Formula  Symmetry  System  Functional  Result
monoclinic BiTaF<sub>8</sub> (bismuth tantalum fluoride)  P2<sub>1</sub>/m, no. 11  conduction electrons  HSE06+SOC  Seebeck coefficient at 300 K and a carrier concentration of 1e+18 cm⁻³ -650 uV/K; Seebeck coefficient at 300 K and a carrier concentration of 1e+19 cm⁻³ -452 uV/K; Seebeck coefficient at 300 K and a carrier concentration of 1e+20 cm⁻³ -258 uV/K; Seebeck coefficient at 300 K and a carrier concentration of 1e+21 cm⁻³ -88 uV/K
CdBe4Te5  I-4m2  -  r2SCAN+rVV10  square root of the c-axis mean-square displacement (MSD) of Cd at 298 K 0.107 Å; root mean square atomic displacement (Cd, ⊥ c, 298 K) 0.131 Å; square root of the c-axis mean-square displacement (MSD) of Be at 298 K 0.105 Å; root mean square atomic displacement (Be, ⊥ c, 298 K) 0.105 Å; square root of the c-axis mean-square displacement (MSD) of Te at 298 K 0.090 Å; root mean square atomic displacement (Te, ⊥ c, 298 K) 0.092 Å
tetragonal dibarium magnesium disilicate  -  at 300 K  r2SCAN meta-GGA  lattice heat conductivity 3.6 W/(m·K); k<sub>L</sub> (no isotope scattering) 3.7 W/(m·K); lattice thermal conductivity κ<sub>L</sub> for 100 nm grains 2.4 W/(m·K); lattice thermal diffusivity (D<sub>lat</sub>) 1.9 mm²/s; isochoric volumetric heat capacity 1.93 MJ/(m³ K); heat-capacity-weighted relative anharmonic linewidth (% of phonon frequency) 2.0
triclinic C<sub>8</sub>H<sub>16</sub>Ba<sub>2</sub>O<sub>14</sub>  P-1, no. 2  -  r2SCAN and r2SCAN+rVV10  static relative permittivity 5.1